Task: estimate the DD-RSH-CAM result for indium-site vanadium in ZnInGaO$_{4}$ [R3m] (remark: this method missed its lab check on levels).
Answer: emission width at 300 K (hole capture at charge 0) 0.71 eV

Q: What does HSE06 hybrid DFT give for titanium in an interstitial position (Ti$_\text{i}$) in cubic CdS [F$\bar{4}$3m] (remark: a lower state may be missing; this method missed its lab check on levels)?
A: The emission width at 300 K (hole capture at charge +2) is 0.46 eV.

Task: estimate the HSE06 hybrid DFT result for yttrium-site titanium (Ti$_\text{Y}$) in YAG (Y$_{3}$Al$_{5}$O$_{12}$) (remark: this method missed its lab check on levels).
Answer: emission width at 300 K (electron capture at charge +1) 0.75 eV

Q: What does HSE06 hybrid DFT give for titanium-site rhenium (Re$_\text{Ti}$) in anatase TiO$_{2}$?
A: The emission width at 300 K (hole capture at charge +2) is 0.70 eV.

Q: What does HSE06 hybrid DFT give for beryllium-site copper (Cu$_\text{Be}$) in wurtzite BeO [P6$_{3}$mc] (remark: this method missed its lab check on levels)?
A: The emission width at 300 K (electron capture at charge 0) is 0.81 eV.

Q: What does DD-RSH-CAM give for aluminum in an interstitial position (Al$_\text{i}$) in cubic InP [F$\bar{4}$3m] (remark: a lower state may be missing; this method missed its lab check on levels)?
A: The emission width at 300 K (hole capture at charge +2) is 0.24 eV.

Q: What does DD-RSH-CAM give for carbon-site boron (B$_\text{C}$) in 3C-SiC [F$\bar{4}$3m] (remark: a lower state may be missing; this method missed its lab check on levels)?
A: The emission width at 300 K (electron capture at charge 0) is 0.45 eV.

Q: What does HSE06 hybrid DFT give for C on B's site in h-BN [P63/mmc] (remark: this method missed its lab check on levels)?
A: The emission width at 300 K (hole capture at charge 0) is 0.63 eV.

Q: What does DD-RSH-CAM give for gallium-site bismuth (Bi$_\text{Ga}$) in wurtzite GaN?
A: The emission width at 300 K (hole capture at charge +1) is 0.54 eV.

Task: estimate the HSE06 hybrid DFT result for silicon-site gallium (Ga$_\text{Si}$) in beta-Si$_{3}$N$_{4}$ (remark: not checked against measurements).
Answer: emission width at 300 K (electron capture at charge 0) 0.67 eV

Q: What does HSE06 hybrid DFT give for Pb on Zn's site in wurtzite ZnO [P63mc]?
A: The emission width at 300 K (electron capture at charge +2) is 0.55 eV.

Q: What does DD-RSH-CAM give for selenium-site bromine (Br$_\text{Se}$) in monoclinic As$_{2}$Se$_{3}$ (Wyckoff position 4e, coordinated by 2 As at 2.43 Å on average) (remark: this method missed its lab check on levels)?
A: The emission width at 300 K (hole capture at charge 0) is 0.38 eV.